1. SnP2O3Cl8 (P-1): r2SCAN+rVV10 shifted to the HSE06 gap direct optical absorption onset E_onset at 1 μm⁻¹ 4.87 eV, calculated energy difference ΔE (absorption onset minus band gap) 0.13 eV, direct optical absorption onset E_onset at 10 μm⁻¹ 5.65 eV, α at 589 nm (direct transitions only) 0.00 per μm, photovoltaic efficiency limit of a 0.5 μm film from direct optical transitions 0.0 %
2. CsSrBiBr6 (P312): r2SCAN shifted to the HSE06 gap+SOC direct optical absorption onset E_onset at 1 μm⁻¹ 3.29 eV, calculated energy difference ΔE (absorption onset minus band gap) 0.03 eV, direct optical absorption onset E_onset at 10 μm⁻¹ 3.39 eV, α at 589 nm (direct transitions only) 0.00 per μm, photovoltaic efficiency limit of a 0.5 μm film from direct optical transitions 2.3 %
3. PaCl4F (I4/m): r2SCAN+rVV10 shifted to the HSE06 gap direct optical absorption onset E_onset at 1 μm⁻¹ 4.14 eV, calculated energy difference ΔE (absorption onset minus band gap) 0.17 eV, direct optical absorption onset E_onset at 10 μm⁻¹ 4.36 eV, α at 589 nm (direct transitions only) 0.00 per μm, photovoltaic efficiency limit of a 0.5 μm film from direct optical transitions 0.0 %
4. NaSr2DyF8 (I-4m2): r2SCAN shifted to the HSE06 gap (remark: 4f levels left out) direct optical absorption onset E_onset at 1 μm⁻¹ 9.31 eV, calculated energy difference ΔE (absorption onset minus band gap) 0.36 eV, direct optical absorption onset E_onset at 10 μm⁻¹ 9.84 eV, α at 589 nm (direct transitions only) 0.00 per μm, photovoltaic efficiency limit of a 0.5 μm film from direct optical transitions 0.0 %
5. Tl2Mg3Br8 (C2/m): r2SCAN+rVV10 shifted to the HSE06 gap direct optical absorption onset E_onset at 1 μm⁻¹ 4.70 eV, calculated energy difference ΔE (absorption onset minus band gap) 0.08 eV, direct optical absorption onset E_onset at 10 μm⁻¹ 4.95 eV, α at 589 nm (direct transitions only) 0.00 per μm, photovoltaic efficiency limit of a 0.5 μm film from direct optical transitions 0.0 %
6. C16H10ClNO2 (P-1): r2SCAN+rVV10 shifted to the HSE06 gap direct optical absorption onset E_onset at 1 μm⁻¹ 3.42 eV, calculated energy difference ΔE (absorption onset minus band gap) 0.07 eV, direct optical absorption onset E_onset at 10 μm⁻¹ 3.56 eV, α at 589 nm (direct transitions only) 0.00 per μm, photovoltaic efficiency limit of a 0.5 μm film from direct optical transitions 1.6 %
7. AgC6F5 (Cmcm): r2SCAN+rVV10 shifted to the HSE06 gap direct optical absorption onset E_onset at 1 μm⁻¹ 4.53 eV, calculated energy difference ΔE (absorption onset minus band gap) 0.53 eV, direct optical absorption onset E_onset at 10 μm⁻¹ 4.61 eV, α at 589 nm (direct transitions only) 0.00 per μm, photovoltaic efficiency limit of a 0.5 μm film from direct optical transitions 0.0 %
8. C7H6Cu2I2N2 (P2_1/c): r2SCAN+rVV10 shifted to the HSE06 gap direct optical absorption onset E_onset at 1 μm⁻¹ 3.65 eV, calculated energy difference ΔE (absorption onset minus band gap) 0.04 eV, direct optical absorption onset E_onset at 10 μm⁻¹ 4.49 eV, α at 589 nm (direct transitions only) 0.00 per μm, photovoltaic efficiency limit of a 0.5 μm film from direct optical transitions 0.6 %